crystal; space group; system; theory; remark; top optical phonon [cm⁻¹]
C2BrNO; P-1; -; HSE06+D3; without LO-TO splitting; 2382
Mg5S4Te; I-4m2; biaxially strained by +2.25% in the (001) plane, cell otherwise fixed; SevenNet-0 (machine-learned potential); without LO-TO splitting; 326
Li3Cs2I5; C2/m; -; PET-MAD-S 1.6 (machine-learned potential); without LO-TO splitting; 305
AlGa2B2P5; R3m; -; r2SCAN; without LO-TO splitting; 759